HfTiSe4 in Pc, (010) surface, 12.9 Å film by PBEsol => mean NN distance 2.558 Å, slab thickness d between the centres of the outermost atoms 12.43 Å, shortest interatomic contact 2.464 Å
HgZn₃S₄ in Cm, #8, (0 1 0) facet, 3.9 Å film by PBEsol => mean NN distance 2.268 Å, slab thickness d between the centres of the outermost atoms 2.702 Å, shortest interatomic contact 2.238 Å
rock-salt SrS, (1 1 0) facet, 6.4 Å film by PBE => mean NN distance 2.971 Å, slab thickness d between the centres of the outermost atoms 4.215 Å, shortest interatomic contact 2.937 Å
SnS in Pnma, #62, (0 1 0) facet, 6.0 Å film by PBEsol => mean NN distance 2.493 Å, slab thickness d between the centres of the outermost atoms 3.688 Å, shortest interatomic contact 2.421 Å
C40 TaSi2 in P6422, (0001) surface, 8.7 Å film by PBEsol => mean NN distance 2.577 Å, slab thickness d between the centres of the outermost atoms 6.716 Å, shortest interatomic contact 2.527 Å
NbNiSi in P4₂/mmc, #131, (1 0 1) facet, 13.2 Å film by PBE => mean NN distance 2.369 Å, slab thickness d between the centres of the outermost atoms 11.51 Å, shortest interatomic contact 2.216 Å
Ti₃MoN₂ in Imm2, #44, (0 1 0) facet, 4.2 Å film by PBE => mean NN distance 2.017 Å, slab thickness d between the centres of the outermost atoms 2.538 Å, shortest interatomic contact 1.982 Å
β-Sn₃N₄, (0001) facet, 6.9 Å film by PBEsol => mean NN distance 2.062 Å, slab thickness d between the centres of the outermost atoms 7.352 Å, shortest interatomic contact 2.046 Å
Sc₄YN₅ in C2/m, #12, (1 0 0) facet, 4.7 Å film by r2SCAN => mean NN distance 2.023 Å, slab thickness d between the centres of the outermost atoms 3.231 Å, shortest interatomic contact 1.984 Å
HfTiN in Cmmm, (010) surface, 15.1 Å film by PBE => mean NN distance 2.136 Å, slab thickness d between the centres of the outermost atoms 14.17 Å, shortest interatomic contact 2.090 Å
HfTiO₄ in P2₁, #4, (0 0 1) facet, 5.0 Å film by PBEsol => mean NN distance 1.934 Å, slab thickness d between the centres of the outermost atoms 4.373 Å, shortest interatomic contact 1.883 Å
TiWSi₄ in F222, #22, (1 1 0) facet, 6.1 Å film by PBE => mean NN distance 2.449 Å, slab thickness d between the centres of the outermost atoms 5.588 Å, shortest interatomic contact 2.360 Å
VCoNiSi₃ in R3m, #160, (11-20) facet, 3.8 Å film by PBEsol => mean NN distance 2.248 Å, slab thickness d between the centres of the outermost atoms 1.949 Å, shortest interatomic contact 2.204 Å
Ti₂HfCN₂ in Imm2, #44, (0 1 0) facet, 4.3 Å film by PBEsol => mean NN distance 2.089 Å, slab thickness d between the centres of the outermost atoms 2.350 Å, shortest interatomic contact 2.059 Å
GaAl2PAs2 in I-4m2, (100) surface, 4.0 Å film by PBE => mean NN distance 2.370 Å, slab thickness d between the centres of the outermost atoms 3.080 Å, shortest interatomic contact 2.298 Å
Hf2TiS6 in C2/m, sheet, 2 layers by r²SCAN+D3(BJ) => mean NN distance 2.474 Å, thickness between the outermost atoms 8.768 Å, mean interlayer distance 5.840 Å